Calculated properties

Q: What does PBEsol ΔSCF on r²SCAN geometries give for the Be-O pair (Be_B–O_N) in BN (space group F-43m, no. 216) (charge 0, atom: O with 3 B at 1.60 Å and 1 Be at 1.70 Å, part of the defect) (remark: such values missed their lab check)?
A: The O 1s core-level shift with respect to O_N in the +1 charge state is -0.91 eV.

Q: What does LAK ΔSCF on r²SCAN geometries give for an O atom (neighbours Ga at 1.86 Å (which has 4 O), Ga at 1.86 Å (5 O), Zn at 1.93 Å (4 O)) in non-crystalline InGaZnO4 formed by cooling at 3 kelvin per picosecond (melt-quench model no. 6, without defects) (remark: not checked against measurements; a learned potential made the glass)?
A: The oxygen 1s core-level binding energy minus its mean value in the film without defects is 0.14 eV.

Task: estimate the r²SCAN ΔSCF on HSE06 geometries result for an O atom (bonded to 1 Al at 1.76 Å and 2 In at 2.05 to 2.16 Å; 4.2 Å from the defect's centre; 2.0 Å into the amorphous InGaZnO4 from the interface) at an O vacancy with added 2 Cl (charge 0; 0.9 Å into the amorphous InGaZnO4 from the interface) in a stack of amorphous Al2O3/amorphous InGaZnO4 heterostructure (remark: atoms' shifts narrowly missed their lab check; one small model of the interface; includes a wider rearrangement of the stack).
Answer: EB(O 1s, with defect) − EB(O 1s, same atom without defect) 0.46 eV

Q: What does HSE06 ΔSCF on r²SCAN geometries give for the Al-H pair (Al_La–H_i) in A-La2O3 (charge -1, atom: O with 1 Al at 1.79 Å and 3 La at 2.54 to 2.65 Å, 1.8 Å from the defect) (remark: such values missed their lab check)?
A: The O 1s core-level shift relative to the same site in the perfect crystal is 0.38 eV and the O 1s core-level binding energy shift relative to the average over O sites in the perfect crystal is 0.51 eV.

Task: estimate the r²SCAN ΔSCF on HSE06 geometries result for an O atom (bonded to 1 H at 0.98 Å, 1 Si at 1.67 Å and 1 Zn at 2.13 Å; bonded to the added H; 0.1 Å into the amorphous InGaZnO4 from the interface) at an O vacancy with added H (charge +3; 0.6 Å into the amorphous InGaZnO4 from the interface) in a stack of amorphous SiO2 on amorphous InGaZnO4 (model 2) (remark: atoms' shifts narrowly missed their lab check; one small model of the interface; includes a wider rearrangement of the stack; atoms move off their sites; the passivant doesn't stay bonded at the defect).
Answer: EB(O 1s, with defect) − EB(O 1s, same atom without defect) 3.22 eV

Task: estimate the r²SCAN ΔSCF on HSE06 geometries result for an O atom (bonded to 2 Al at 1.74 to 1.78 Å with an angle of 121°; 2.4 Å from the defect's centre; 0.4 Å into the amorphous In3GaZn2O8 from the interface) at C on O's site with added H (charge +5; 0.7 Å into the amorphous In3GaZn2O8 from the interface) in a stack of amorphous Al2O3 on amorphous In3GaZn2O8 (remark: atoms' shifts narrowly missed their lab check; one small model of the interface; includes a wider rearrangement of the stack; an unsure alignment; atoms move off their sites).
Answer: EB(O 1s, with defect) − EB(O 1s, same atom without defect) -0.73 eV

Task: estimate the HSE06 ΔSCF on r²SCAN geometries result for the Sn-Zn pair (Sn_Ga–Zn_Ga) in beta-Ga2O3 (charge 0, on the Ga site with 6 O at 1.94 to 2.07 Å, atom: O with 1 Ga at 1.83 Å, 1 Sn at 1.99 Å and 1 Zn at 2.06 Å, 2.0 Å from the defect) (remark: such values missed their lab check).
Answer: O 1s core-level shift relative to the same site in the perfect crystal -0.04 eV and O 1s core-level binding energy shift relative to the average over O sites in the perfect crystal -0.27 eV